Task: estimate the r²SCAN + SOC result for Nb$_{2}$Mn$_{4}$Si$_{5}$ [Ibam, orthorhombic].
Answer: magnetocrystalline anisotropy constant 0.093 MJ/m³ and magnetic anisotropy energy (MAE) 0.021 meV per magnetic atom